At the ωB97M-V//ωB97X-D3(BJ) level, the gas-phase dissociation SnH2(thf) → SnH2 + THF (thf: tetrahydrofuran) (remark: not checked against measurements) shows a dissociation energy at 0 K of 0.71 eV. According to RPBE//rev-vdW-DF2, the reaction TiCl4* → TiCl3* + Cl* on Si-terminated C54-TiSi2(111) precovered with 17.6 Ti per nm² (1.36 nm² cell) (remark: the program warned about an electronic state) has an ETS relative to the gas-phase reactant of -4.04 eV and a ΔΔE_TS (covered − clean, each vs. gas phase) of -4.66 eV. According to r2SCAN+rVV10, a single Au adatom on the Au(111) surface has a minimum adatom–Au distance at the TS of the lowest-barrier hop of 2.63 Å, an elevation above the unadsorbed surface's outermost atom at the activated state of the easiest hop of 1.98 Å, an atoms-in-molecules (AIM) charge at the saddle point of the minimum-barrier hop of -0.08 e and a magnitude of the Hirshfeld atomic spin population N↑ − N↓ of the adatom at the easiest hop's saddle point of 0.00 μ_B. At the HSE06 on r2SCAN geometries level, an In atom (neighbours O at 2.07, 2.12, 2.16, 2.27 and 2.30 Å; H at 2.06 Å; nearest metal Zn at 3.00 Å; 2.06 Å from the defect) at interstitial H (charge 0; as H on metal; nearest metals Zn at 1.7 Å, In at 2.1 Å, In at 2.5 Å, Zn at 2.9 Å and Zn at 3.0 Å) in amorphous ternary oxide containing indium and zinc in a mole ratio of 1 to 2 (remark: a learned potential made the glass; the structure isn't a minimum in HSE06; this method's Ga and In couplings were 30 to 70% too small in two measured radicals; the isotropic part lacks core polarization; this form is never the stable one in HSE06) shows an isotropic hyperfine interaction with the indium-115 nucleus of -184 MHz, a smallest-magnitude principal value of the ¹¹⁵In hyperfine tensor of -163 MHz, a middle eigenvalue of the In-115 hyperfine matrix (ordered by magnitude) of -194 MHz and a strongest principal hyperfine coupling to the indium-115 nucleus of -195 MHz. At the transition-state theory on r2SCAN+rVV10 level, a platinum adatom on aluminum (111) (remark: this method missed its lab check on barriers; only a scale, as the barrier is under 3 kT) shows an adatom hop rate per path along the easy diffusion direction at 250 °C of 2.9e+11 s⁻¹ and an adatom hop rate per path along the easy diffusion direction at 400 °C of 4.6e+11 s⁻¹. At the HSE06-D3(BJ)//r2SCAN+rVV10 level, the reaction Ru(tmm)(CO)3 → Ru(tmm)(CO)2* + CO (Ru(tmm)(CO)3 = tricarbonyl(trimethylenemethane)ruthenium) at a full inhibitor layer of (dimethylamino)trimethylsilane (bound by SiMe3(NMe2) + H* → SiC3H9* + C2H7N; 3.4 per nm²), less one molecule per cell, on amorphous InGaZnO4 surface bearing 6.9 OH groups per nm² (1.16 nm² supercell) (remark: not checked against measurements; one patch of a glass that a learned potential made; the slab has a lower form) shows a ΔE, separated reactants → adsorbed products of 1.60 eV and an overall reaction energy, separated reactants to separated products of 1.49 eV. At the CCSD(T)//ωB97X-D3(BJ) level, the gas-phase dissociative ionization e⁻ + PO(OMe)2 → PO(OMe) + OCH3⁺ (rearranged) + 2 e⁻ (remark: not checked against measurements) shows an Eth (thermochemical, 0 K) of 9.00 eV. According to r2SCAN, C at the coincidence-lattice interface between Ir(111) and Si-terminated 3C-SiC(111) (one impurity atom per 0.77 nm², near-coincidence match of 4:3 surface cells, in-plane rotation 30°, misfit accommodated by straining SiC 1.9% and 1.9%) (remark: not checked against measurements; an idealized interface, with no sites tried inside the SiC) has a min E_seg vs. interstitial solute in bulk Ir (E_seg < 0: segregation favored) of -0.90 eV. At the transition-state theory on r2SCAN+rVV10 level, the reaction O-H* + MoO2Cl2 → O-MoO2Cl* + HCl at a full inhibitor layer of ethanol (bound by EtOH + OH* → C2H5O* + H2O; 4.5 per nm²), less one molecule per cell, on monoclinic ZrO2(-111), hydroxylated (4.5 bridging OH per nm²) (at a gas pressure of 10 Pa, in a 1.33 nm² simulation cell) (remark: not checked against measurements; a higher saddle may lie on the way; an unconfirmed saddle; the separated products may be too high; with estimated vibrations) shows a log10(r_net / s⁻¹) per site at 250 °C, competing reactions neglected of 4.2, a log10(r_net / s⁻¹) per site at 400 °C, competing reactions neglected of 4.2 and a log10(r_net / s⁻¹) per site at 550 °C, competing reactions neglected of 4.1. At the RPBE//r2SCAN+rVV10 level, the reaction HF(g) → F(surface) + 1/2 H2(g) on initially clean Cu(111) after adsorption of 1.5 F atoms per nm² (0.66 nm² surface cell) (remark: r2SCAN+rVV10 missed its lab check) shows an integral reaction energy at this coverage, averaged from zero coverage of 0.27 eV. At the transition-state theory on r2SCAN-D4//PBE0-D3(BJ) level, the gas-phase reaction V(OMe)4 + NH3 → V(NH2)(OMe)3 + MeOH (remark: not checked against measurements; the saddle lies below the separated products; the barrier from the reactants' complex may be much higher) shows a decadic logarithm of the rate per molecule (s⁻¹) at T = 200 °C with 100 Pa of the co-reactant of -3.3, a decadic logarithm of the rate per molecule (s⁻¹) at T = 300 °C with 100 Pa of the co-reactant of -2.3 and a decadic logarithm of the rate per molecule (s⁻¹) at T = 400 °C with 100 Pa of the co-reactant of -1.5. At the PBEsol ΔSCF on r2SCAN+rVV10 geometries level, a surface N atom (bonded to Si, and to Mo of the adsorbate; accepting an H bond from N; 0.1 Å below the adsorbate-free surface's top heavy atom) beside the adsorbed product of the step N-H* + MoF6 → N-MoF5* + HF on β-Si3N4(0001) surface with 6.0 NH2 and 6.0 NH groups per nm² (adsorbate coverage of 0.67 per nm²) (remark: its lab check passed, but had no case like this; the product may have lower forms; less sure, as electrons probably drifted into a level that the hole pulls down) shows a BE(N 1s) relative to E_vac of the surface prior to adsorption (single-line experimental calibration) of 400.66 eV and a N 1s chemical shift referenced to the substrate's own N 1s line of 0.11 eV.